{"compound": "TaNb2CN2 (001)", "space_group": "Immm, No. 71", "system": "14.0 Å thin film", "method": "r²SCAN", "remark": "doubtful: it includes the strain energy of another functional's geometry", "surface energy [J m-2]": 1.8}
{"compound": "indium antimonide (InSb)", "system": "(110) surface plane, 4.6 Å thin film", "method": "PBEsol", "nearest-neighbor distance averaged over all atoms [Å]": 2.784, "film thickness (nucleus to nucleus) [Å]": 2.954, "separation of the closest pair of atoms [Å]": 2.784}
{"compound": "calcium zirconium sulfide (CaZrS3)", "space_group": "Pnma, No. 62", "system": "(010) surface plane, 3.7 Å thin film", "method": "r2SCAN+D3(BJ)", "VBM depth below vacuum [eV]": 6.5}
{"compound": "Cs4NaLiSb2Cl12", "space_group": "I4/mmm, No. 139", "method": "HSE06@PBE", "calculated band gap Eg [eV]": 1.7}
{"compound": "galena (PbS)", "space_group": "Fm-3m, No. 225", "system": "neutral Li interstitial defect, 32-atom supercell, Pb-rich conditions", "method": "SevenNet-l3i5 (machine-learned potential)", "formation enthalpy [eV]": -0.8}
{"compound": "BSb", "space_group": "F-43m", "system": "Zn substituting for B, 1 in 27", "method": "PBEsol", "substitution energy [eV]": 0.7}
{"compound": "2H-WSSe", "system": "substitutional Re on the W site, 1 of 8 replaced", "method": "r2SCAN0", "remark": "doubtful", "total spin moment per cell [Bohr magnetons]": 0.500, "max. atomic spin moment ms [Bohr magnetons]": 0.264}
{"compound": "WSeTe", "system": "neutral Se vacancy in a sheet, 36-atom cell", "method": "r²SCAN", "remark": "doubtful", "VBM depth below vacuum [eV]": 5.5}
{"compound": "Ge2SbGaTe5", "space_group": "P3m1, No. 156", "system": "neutral Te antisite on the Ga site, 36-atom simulation cell", "method": "LDA", "average DOS within approximately ±0.4 eV of the Fermi level [states/eV per atom]": 0.301}
{"compound": "CsCl-type MnHg", "space_group": "Pm-3m, No. 221", "system": "neutral Mn antisite on the Hg site, 32-atom simulation cell", "method": "revTPSS", "average DOS within approximately ±0.4 eV of the Fermi level [states/eV per atom]": 0.624, "spin polarisation of the electronic states near the Fermi level [%]": -8.47, "total spin moment per cell [Bohr magnetons]": 3.803, "max. atomic spin moment ms [Bohr magnetons]": 3.962}
{"compound": "magnesium zinc sulfide (Mg2Zn3S5)", "space_group": "R3m, No. 160", "system": "(11-20) surface plane, 3.9 Å thin film", "method": "PBEsol", "electron affinity χ [eV]": 3.3}
{"compound": "strontium magnesium nitride (SrMg2N2)", "space_group": "P-3m1, No. 164", "system": "substitutional Sb on the Mg site, 12.5% Sb doping", "method": "PBE", "unit cell dimension a [Å]": 3.644, "lattice parameter c [Å]": 6.696, "mean dopant–neighbour distance over the 4 closest atoms [Å]": 2.443, "relative change in mean atomic volume [%]": 4.914}